DFT results

Formula & Symmetry & System & Functional & E$_{vac}$ − E$_F$ [eV] \\
\hline
Ta2Mo3 & P4/mmm & (110) surface, 9.0 Å film & DFT (r2SCAN) & 4.6 \\
ε-Cu3Sn & Pmmn & (001) surface, 9.6 Å film & vdW-DF2 & 4.6 \\